Relaxed structures from a DFT study of a Ga vacancy near the interface of Si3N4 on the polar faces of Al0.25Ga0.75N

They can include metastable forms and reference structures, such as a clean host or a free molecule. Learned potentials proposed many of the starting structures, and made any amorphous part.

A periodic cell (Al40Ga109H42N292Si100, charge -3), relaxed in HSE06:
583
Lattice="11.0371 11.4701 0 -11.9201 11.4701 0 -0.3003 -0.2072 23.7841" pbc="T T T"
H -4.183 10.315 0.017
H 7.291 10.324 0.013
N 0.039 6.632 0.534
N -1.72 12.671 0.468
N 9.758 12.674 0.471
N -0.401 18.103 0.525
N -2.304 4.411 0.678
N -2.748 15.88 0.668
N 0.752 3.523 0.834
N 2.122 8.9 0.844
N -0.915 9.682 0.827
N -7.173 11.077 0.766
N 4.304 11.078 0.768
N -4.929 13.449 0.788
N 6.551 13.452 0.794
N -8.089 14.186 0.827
N 3.391 14.186 0.828
N 0.311 14.994 0.828
N -5.831 16.497 0.756
N 5.651 16.498 0.763
N 1.683 20.372 0.836
N -1.356 21.155 0.815
N 3.098 5.806 0.949
N -3.172 7.374 0.919
N -6.232 8.043 0.91
N 5.242 8.043 0.905
N -10.284 11.888 0.943
N 1.196 11.886 0.948
N 2.661 17.279 0.945
N -3.615 18.846 0.905
N -4.006 10.421 1.004
N 7.471 10.424 0.999
Ga -3.179 13.97 1.24
Ga 8.303 13.968 1.248
Ga -1.337 7.858 1.339
Al -2.226 10.971 1.32
Al 9.253 10.97 1.317
Ga -1.78 19.331 1.327
Al 0.407 1.678 1.358
Ga -0.525 4.871 1.397
Ga -3.644 5.574 1.445
Al 4.761 6.269 1.448
Ga 1.789 7.05 1.377
Al 0.84 10.192 1.425
Ga -5.382 11.746 1.422
Ga 6.097 11.746 1.423
Ga -8.56 12.364 1.435
Ga 2.92 12.366 1.436
Al -0.034 13.15 1.352
Ga -6.232 14.661 1.393
Ga 5.247 14.661 1.399
Ga -0.968 16.345 1.386
Ga -4.086 17.048 1.433
Ga 1.348 18.522 1.37
Al 0.397 21.662 1.418
Ga 2.581 4.096 1.459
Ga -4.491 8.632 1.547
Ga 6.988 8.633 1.537
Ga -7.579 9.331 1.492
Ga 3.901 9.331 1.494
Ga 2.139 15.569 1.452
Al 4.322 17.74 1.452
N -2.25 10.936 3.234
N 9.229 10.938 3.226
N -3.129 13.982 3.239
N 0.36 1.754 3.27
N -2.685 2.514 3.251
N -0.513 4.845 3.308
N -1.375 7.84 3.295
N 0.862 10.076 3.329
N -0.083 13.225 3.264
N -6.26 14.789 3.347
N -0.956 16.317 3.292
N -4.097 17.018 3.349
N -1.817 19.312 3.277
N 0.42 21.547 3.318
N 2.575 4.055 3.402
N -3.652 5.546 3.366
N -6.651 6.329 3.367
N 4.823 6.328 3.363
N 1.734 7.111 3.369
N 6.947 8.615 3.439
N -7.579 9.321 3.413
N 3.896 9.322 3.414
N -5.394 11.674 3.366
N 6.084 11.677 3.364
N -8.428 12.424 3.378
N 3.051 12.427 3.379
N 5.22 14.792 3.353
N 2.135 15.526 3.393
N 1.293 18.583 3.357
N -4.529 8.613 3.451
Al 3.043 5.828 3.929
Ga -0.931 9.648 3.937
Ga -10.234 11.912 3.93
Ga 1.245 11.919 3.924
Ga -1.821 12.715 3.942
Ga 9.659 12.707 3.95
Ga -4.922 13.483 3.931
Ga 6.557 13.482 3.935
Ga -2.718 15.757 3.94
Al 2.599 17.299 3.922
Ga -1.372 21.115 3.936
Ga 0.805 3.515 3.974
Ga -2.275 4.283 3.958
Ga -0.031 6.605 3.999
Ga -3.148 7.34 3.984
Al -6.265 8.078 4.017
Al 5.217 8.078 4.011
Al 2.141 8.853 4.001
Ga -4.026 10.436 3.974
Ga 7.456 10.435 3.971
Ga -7.135 11.142 4.039
Ga 4.346 11.144 4.038
Ga -8.016 14.223 3.993
Ga 3.46 14.228 3.994
Ga 0.362 14.993 3.961
Al -5.832 16.526 3.969
Al 5.646 16.526 3.979
Ga -0.477 18.079 3.989
Ga -3.587 18.813 3.974
Al 1.696 20.325 3.996
N 3 5.84 5.849
N -5.818 16.509 5.843
N 2.561 17.308 5.836
N -1.38 1.221 5.893
N 0.776 3.538 5.923
N -2.225 4.296 5.901
N -0.03 6.554 5.944
N -3.142 7.357 5.915
N -6.286 8.127 5.89
N 5.189 8.126 5.88
N 2.165 8.849 5.897
N -9.313 8.854 5.884
N -0.942 9.648 5.883
N -4.055 10.453 5.92
N 7.425 10.458 5.907
N -10.227 11.924 5.892
N 1.252 11.93 5.89
N -1.821 12.695 5.887
N -4.933 13.425 5.894
N 6.546 13.428 5.898
N -8.025 14.215 5.928
N 3.452 14.221 5.929
N 0.337 15.01 5.903
N -2.669 15.762 5.872
N 5.667 16.512 5.859
N -0.471 18.025 5.921
N -3.584 18.828 5.893
N -1.383 21.117 5.872
N -7.109 11.126 5.982
N 4.369 11.128 5.981
Ga -2.714 2.488 6.524
Ga 2.572 4.047 6.533
Al -0.494 4.794 6.533
Ga -3.605 5.553 6.506
Ga 4.782 6.32 6.524
Al 1.727 7.09 6.5
Ga -1.364 7.871 6.542
Ga -4.506 8.641 6.512
Ga 6.98 8.643 6.506
Al -7.59 9.36 6.532
Al 3.901 9.36 6.529
Ga -2.266 10.919 6.549
Al -5.374 11.683 6.538
Al 6.111 11.678 6.539
Ga -3.157 13.973 6.516
Ga -6.25 14.731 6.54
Ga 5.226 14.727 6.542
Ga 2.121 15.526 6.537
Al -0.94 16.269 6.516
Ga -4.043 17.025 6.493
Ga 4.326 17.788 6.528
Al 1.28 18.564 6.488
Ga 0.385 1.725 6.575
Ga -10.654 10.135 6.578
Ga 0.834 10.146 6.555
Ga 9.216 10.902 6.567
Ga -8.472 12.428 6.577
Ga 3.013 12.435 6.571
Ga -0.056 13.214 6.567
Ga -1.807 19.34 6.556
N 1.303 18.571 8.348
N -0.485 4.784 8.424
N -3.647 5.549 8.436
N 1.728 7.092 8.385
N 6.936 8.639 8.417
N -7.549 9.326 8.415
N 3.921 9.328 8.412
N -5.382 11.682 8.436
N 6.09 11.69 8.433
N -3.166 13.961 8.446
N -0.94 16.233 8.38
N -4.095 16.999 8.396
N 0.419 1.69 8.536
N -2.721 2.496 8.456
N 2.613 4.003 8.486
N -6.648 6.313 8.476
N 4.831 6.314 8.473
N -1.37 7.906 8.479
N -4.529 8.622 8.45
N -10.633 10.178 8.524
N 0.846 10.188 8.521
N -2.265 10.911 8.494
N 9.211 10.899 8.495
N -8.498 12.465 8.53
N 2.979 12.472 8.525
N -0.025 13.168 8.526
N -6.29 14.749 8.487
N 5.188 14.755 8.492
N 2.162 15.48 8.487
N -1.815 19.367 8.465
Ga -2.278 4.297 9.04
Ga -0.033 6.595 9.034
Ga -3.164 7.355 9.024
Al -6.258 8.086 9.037
Al 5.242 8.091 9.049
Ga -2.719 15.788 9.03
Ga -1.392 1.205 9.135
Ga 0.846 3.499 9.144
Al -5.374 5.032 9.058
Ga 3.034 5.812 9.1
Ga -9.338 8.844 9.122
Ga 2.162 8.855 9.117
Ga -4.051 10.407 9.088
Ga 7.433 10.396 9.092
Ga -7.171 11.126 9.071
Ga 4.313 11.132 9.072
Ga -1.833 12.711 9.114
Ga -4.937 13.47 9.097
Ga 6.539 13.463 9.101
Al -8.019 14.221 9.112
Al 3.447 14.234 9.11
Al -5.795 16.506 9.068
Ga 2.557 17.298 9.116
Ga -0.483 18.064 9.062
Ga -3.602 18.823 9.057
Ga -0.919 9.693 9.196
Al -10.208 11.898 9.202
Al 1.272 11.927 9.171
Ga 0.382 15.006 9.163
Ga -1.374 21.107 9.312
N -5.329 4.995 10.948
N -3.132 7.381 10.931
N -6.253 8.087 10.923
N 5.165 8.102 10.922
N -2.731 15.769 10.94
N -5.813 16.439 10.948
N -0.263 17.925 10.861
N -3.781 18.792 10.861
N -2.281 4.32 10.963
N 2.966 5.839 11.041
N -0.017 6.637 10.956
N -4.04 10.404 11.046
N 7.42 10.426 11.043
N -7.199 11.042 11.011
N 4.255 11.054 11.008
N -8.011 14.231 11.01
N 3.459 14.234 11.004
N -1.428 1.339 11.058
N 0.824 3.494 11.133
N -9.29 8.804 11.079
N 2.162 8.807 11.083
N 1.241 11.907 11.089
N -10.18 11.952 11.12
N -1.857 12.76 11.054
N -4.88 13.438 11.064
N 6.588 13.456 11.068
N 0.38 14.919 11.147
N 2.588 17.308 11.051
N -0.928 9.751 11.212
N -1.303 21.444 11.173
Ga -0.504 4.854 11.53
Ga 4.808 6.281 11.547
Ga -0.964 16.38 11.52
Al 0.35 1.682 11.645
Al -2.699 2.582 11.587
Ga -3.61 5.618 11.587
Ga -6.672 6.266 11.566
Ga -1.378 7.897 11.605
Ga -4.494 8.597 11.571
Ga 7.016 8.583 11.562
Al -7.561 9.255 11.607
Al 3.916 9.269 11.608
Ga -5.445 11.631 11.59
Ga 6.029 11.628 11.593
Al -3.132 14.065 11.58
Ga -6.243 14.704 11.63
Ga 5.22 14.697 11.626
Ga -4.043 17.128 11.577
Al 1.676 7.067 11.678
Ga 9.163 10.99 11.727
Ga -8.421 12.438 11.7
Ga 3.028 12.441 11.703
Al -0.09 13.166 11.656
Al 1.21 18.525 11.67
Ga 2.611 4.054 11.777
Ga -2.351 11.034 11.759
Ga 2.141 15.544 11.773
Ga -10.599 10.071 11.863
Ga 0.936 10.116 11.863
H 0.226 1.539 13.232
H -0.224 12.922 13.234
H -8.032 12.646 13.315
H 3.24 12.589 13.289
N -2.554 2.945 13.402
N -5.819 11.462 13.42
N 5.642 11.495 13.429
N -2.994 14.44 13.386
N -1.147 16.699 13.446
N -0.681 5.196 13.46
N -3.394 5.768 13.504
N -6.441 6.091 13.467
N 4.998 6.121 13.456
N -1.488 7.812 13.501
N -4.497 8.273 13.46
N 6.97 8.33 13.47
N -3.855 17.278 13.494
N 1.389 7.155 13.553
N -7.416 8.673 13.563
N 4.041 8.697 13.566
N 0.96 18.617 13.553
N -1.917 19.406 13.568
N 2.953 4.276 13.66
N -6.347 14.622 13.727
N 5.128 14.603 13.739
N 2.513 15.744 13.661
N -9.875 9.839 13.828
N 1.555 9.831 13.823
N -2.909 11.492 13.809
N 8.563 11.48 13.824
H -0.015 4.533 13.881
Si -2.328 4.56 13.938
H -5.376 14.866 13.949
H 6.101 14.854 13.945
Si -2.777 16.083 13.916
H -0.465 16.065 13.865
Si -3.457 18.949 13.948
Si -3.084 7.408 14.009
Si -5.991 7.609 14.045
Si 5.504 7.629 14.033
H -7.213 9.606 13.951
H 4.25 9.63 13.951
Si -0.715 18.398 14.039
Si -0.216 6.837 14.114
Si -7.361 16.134 14.203
Si 4.108 16.117 14.216
H 0.45 2.653 14.303
Si 2.379 8.352 14.314
H 9.305 10.958 14.338
H -0.005 14.141 14.289
Si 1.928 19.802 14.305
H -2.167 11.01 14.361
Si -6.371 12.808 14.399
Si -4.528 11.212 14.494
Si 6.947 11.171 14.484
Si 5.175 12.822 14.459
Si -3.106 13.227 14.563
Si 8.394 13.175 14.571
N 0.558 3.389 15.015
N 0.11 14.86 15.012
Si 2.18 3.903 15.121
Si -10.579 10.598 15.106
Si 0.889 10.613 15.114
N -4.691 12.869 15.135
Si 1.725 15.385 15.12
N 6.812 12.851 15.163
N -10.395 12.276 15.381
N 1.081 12.282 15.389
N -0.815 10.668 15.535
N -1.243 22.127 15.539
N -2.266 4.328 15.608
N -2.732 15.8 15.589
N -3.014 7.86 15.718
N -8.554 14.208 15.712
N 2.921 14.222 15.717
N -3.489 19.312 15.73
N -1.381 1.841 15.775
N -5.788 7.658 15.761
N 5.664 7.659 15.755
N -4.888 10.189 15.793
N 6.57 10.18 15.802
N -7.273 11.933 15.768
N 4.212 11.951 15.778
N -1.838 13.324 15.767
N -0.388 6.791 15.871
N -7.224 16.305 15.945
N -0.816 18.258 15.863
Si -0.859 3.458 16.025
N -8.667 8.048 16.017
N 2.787 8.055 16.016
Si -1.317 14.951 16.008
N 4.264 16.308 15.954
Si -0.097 0.808 16.13
Si -0.55 12.302 16.126
Si -8.901 12.645 16.145
Si 2.58 12.66 16.145
H -2.408 5.128 16.206
H -2.88 16.603 16.183
N 1.945 5.253 16.257
Si -4.446 8.598 16.286
Si 7.024 8.579 16.283
N 1.508 16.719 16.265
Si -1.673 7.589 16.748
Si -7.106 7.935 16.749
Si 4.358 7.941 16.744
Si -2.116 19.049 16.704
N -10.19 10.037 16.76
N 1.27 10.035 16.758
Si -6.216 10.871 16.768
Si 5.261 10.87 16.775
Si -7.389 14.814 16.833
Si 4.089 14.82 16.842
H -5.53 13.51 16.9
H 5.96 13.52 16.921
Si 0.491 5.752 17.004
Si 0.043 17.24 16.983
Si 3.441 5.397 17.052
Si 2.998 16.869 17.056
Si -0.807 21.669 17.148
Si -0.379 10.219 17.15
Si -8.969 9.163 17.438
Si 2.497 9.171 17.443
N -7.231 9.579 17.39
N 4.225 9.586 17.386
N -0.412 4.217 17.471
N -0.86 15.687 17.462
N -6.236 13.826 17.572
N 5.246 13.835 17.583
H -4.671 6.057 17.699
H -5.118 17.536 17.697
N -1.182 8.925 17.791
N -9.332 12.829 17.794
N 2.15 12.832 17.795
N -1.619 20.384 17.785
N -0.146 0.318 17.864
N -2.079 6.44 17.946
N -0.598 11.801 17.86
N -2.518 17.915 17.938
N 4.041 6.709 17.953
N -4.394 8.774 18.007
N 7.056 8.776 18.009
N -5.074 11.597 18.032
N 6.398 11.597 18.039
N 3.619 18.174 17.957
N 3.499 4.009 18.061
N 3.062 15.484 18.072
H -9.911 12.103 18.184
H 1.575 12.103 18.187
N 0.6 6.75 18.442
N 0.168 18.214 18.446
H -3.162 13.62 18.48
H 8.313 13.616 18.504
Si -3.549 6 18.65
Si -3.986 17.481 18.637
Si -4.113 10.367 18.727
Si 7.36 10.361 18.727
Si -9.25 14.207 18.793
Si 2.23 14.211 18.795
Si -1.417 3.894 18.904
Si -1.864 15.374 18.889
N -1.833 2.213 18.985
Si -6.01 12.758 18.999
Si 5.466 12.755 19.007
N -2.284 13.69 18.987
N -3.125 4.437 19.201
Si -0.913 6.519 19.227
N -9.364 8.848 19.186
N 2.1 8.85 19.188
N -3.573 15.913 19.19
Si -1.354 17.993 19.212
Si -1.118 0.684 19.27
Si -1.564 12.169 19.273
N -2.505 10.68 19.357
N 8.97 10.674 19.355
Si -1.372 9.306 19.488
Si -1.812 20.768 19.472
Si -4.979 8.132 19.565
Si 6.495 8.131 19.564
Si 4.266 6.288 19.666
Si 3.828 17.756 19.67
N 1.294 3.037 19.822
Si 1.598 7.271 19.786
N -6.939 11.419 19.811
N 4.536 11.416 19.816
N 0.854 14.508 19.822
Si 1.16 18.74 19.783
N -0.552 4.985 19.935
N -0.998 16.456 19.929
N -8.122 13.778 19.992
N 3.36 13.777 19.994
N -6.504 16.387 20.029
N 4.983 16.384 20.036
N 2.556 5.866 20.13
N -3.982 6.869 20.101
N -6.583 7.933 20.124
N 4.888 7.932 20.124
N 2.123 17.338 20.133
N -4.426 18.339 20.098
N -1.582 7.782 20.171
N -4.841 9.761 20.168
N 6.633 9.759 20.173
N -5.531 13.968 20.216
N 5.95 13.962 20.225
N -2.021 19.25 20.171
Si -4.377 4.061 20.294
Si -4.821 15.539 20.282
N -0.03 9.896 20.446
Si -9.762 10.066 20.416
Si 1.715 10.068 20.425
N -9.783 11.793 20.363
N 1.694 11.794 20.362
N -0.469 21.363 20.432
Si 1.122 4.663 20.466
Si 0.673 16.137 20.457
Si -6.696 9.75 20.646
Si -7.031 14.846 20.608
Si 4.449 14.845 20.612
Si 4.783 9.748 20.65
Si -8.151 12.211 20.651
Si 3.326 12.211 20.654
Si 1.126 1.604 20.902
Si 0.685 13.079 20.9
N -0.492 0.94 20.999
H -0.386 10.714 20.953
N -0.933 12.413 20.996
H -0.828 22.171 20.951
Si -2.788 7.38 21.317
Si -3.23 18.849 21.31
H -0.294 19.695 21.348
N 0.693 7.367 21.404
H 0.147 8.226 21.354
N 0.256 18.839 21.405
N -8.337 9.896 21.515
N 3.138 9.893 21.52
Si -4.219 10.097 21.764
Si 7.262 10.093 21.765
N -4.131 4.326 22.034
N -3.547 11.75 22.02
N 7.932 11.748 22.024
N -4.575 15.798 22.026
N 0.769 4.831 22.182
N -1.937 6.034 22.214
N -3.281 8.747 22.175
N 8.197 8.744 22.174
N 0.327 16.301 22.175
N -2.379 17.503 22.209
N -5.947 10.156 22.251
N 5.53 10.153 22.256
H -4.35 12.295 22.347
N -7.853 12.415 22.33
N 3.623 12.413 22.332
N -7.413 15.118 22.266
N 4.068 15.117 22.27
Si -1.666 1.256 22.376
N 1.666 2.302 22.391
N -1.372 3.037 22.383
H -6.012 6.141 22.396
H 5.464 6.142 22.39
H 7.13 12.291 22.357
Si -2.109 12.729 22.374
N 1.225 13.771 22.391
N -1.814 14.507 22.379
Si -0.17 6.241 22.494
Si -0.612 17.713 22.486
Si -2.522 4.407 22.689
Si -2.965 15.879 22.68
Si -7.428 10.832 22.801
Si 4.05 10.831 22.803
Si -6.158 16.222 22.787
Si 5.322 16.22 22.793
Si 0.367 3.351 22.895
Si -8.5 13.886 22.891
Si 2.978 13.885 22.892
Si -0.075 14.823 22.89
H 1.889 8.68 23.608
H -1.263 9.456 23.59
H 1.451 20.152 23.601
H -1.706 20.931 23.578
H -3.524 7.328 23.695
H -6.501 7.887 23.675
H 4.97 7.888 23.671
H -3.968 18.806 23.681
